DFT results

crystal & space group & case & method & remark & result \\
\hline
ScGaAl2N4 & P-42m & +0.5% biaxial strain in the (001) plane & HSE & - & computed band gap 4.27 eV \\
trigonal Mg$_{5}$ZnO$_{6}$ & P-3m1 & (0001)-plane biaxial strain: +2.25%, cell clamped out of plane & rigid-ion Morse (force field) & - & energy relative to the unstrained cell 11.62 meV/atom; mean in-plane stress, positive in tension 8.299 GPa \\
tetragonal Ga$_{2}$AlPAs$_{2}$ & I-4m2 & - & GGA-PBEsol & doubtful & mean electronic relative permittivity 11.37; mean lattice thermal conductivity at 300 K 35.96 W/(m K); lattice thermal conductivity across the c axis at 300 K 39.74 W/(m K); mean lattice thermal conductivity at 300 K with a single isotope of each element 36.76 W/(m K); long-wavelength refractive index (mean over directions) 3.372 \\
cubic ordered RbCl$_{0.25}$Br$_{0.75}$ & Pm-3m & +1.2% uniaxial deformation along [110] & r²SCAN & - & volume 40.4 Å³ per atom \\